Computed values

Crystal	Functional	Result
hexagonal Zn(0001)/hexagonal Pd<sub>2</sub>Si(10-10) interface	r2SCAN+rVV10	shortest distance across 2.47 Å; contact potential -0.395 eV
tetragonal FePt(101)/trigonal CaCd<sub>2</sub>Sb<sub>2</sub>(0001) interface	r2SCAN+rVV10	shortest distance across 2.72 Å; interface dipole 1.13 eV
cubic Cu(110)/triclinic HfZrO<sub>4</sub>(001) [baddeleyite (001)] interface, fit 2	r2SCAN+rVV10	shortest distance across 1.92 Å; interface dipole 0.308 eV
cubic TiN(100)/orthorhombic La<sub>4</sub>O<sub>4</sub>Se<sub>3</sub>(100) interface	r2SCAN+rVV10	shortest distance across 1.93 Å; interface dipole -0.587 eV
tetragonal Nb<sub>4</sub>N<sub>5</sub>(100)/monoclinic BiSe<sub>2</sub>(10-1) interface	r2SCAN+rVV10	shortest distance across 2.53 Å; interface dipole -1.89 eV
Fm-3m Al(110) on P-3m1 ThCu2P2(0001)	r2SCAN+rVV10	shortest distance across 2.42 Å; interface dipole -0.115 eV
Fm-3m LaBi(100) on P63/mmc GaS(0001)	r2SCAN+rVV10	shortest distance across 3.39 Å; interface dipole -0.171 eV
I-42d CuGaS2(110) on Fd-3m MgSc2S4(110)	r2SCAN+rVV10	shortest distance across 2.24 Å